crystal; space group; functional; modulus of elasticity in shear [GPa]; Young's modulus [GPa]; Poisson ratio; calculated density [g/cc]; incompressibility K [GPa]; universal anisotropy index A^U
trigonal intermetallic LaAgAu2Ga2; No. 164; r2SCAN meta-GGA; 32.6; 87.8; 0.35; 10.5; 93.2; 0.54
orthorhombic intermetallic Nb3Rh3Pd2; No. 71; r2SCAN meta-GGA; 83.3; 223; 0.34; 10.8; 229; 0.73